Computed values

- clean InAs(001) with the β2(2×4) reconstruction, reaction Sb(CH3)3(g) → Sb(CH3)2* + CH3* (dissociative adsorption) at the two atoms of one dimer (bare As and bare As), top-dimer site, 2.96 nm² simulation cell: r2SCAN+rVV10 (remark: the saddle covers only part of the step) TS distance between the Sb and As atoms that become bonded 3.97 angstrom, TS distance between the C and As atoms that become bonded 2.43 angstrom, TS bond length of the Sb–C bond that is cleaved 2.60 angstrom, lower limit of the transition-state imaginary frequency 283 cm⁻¹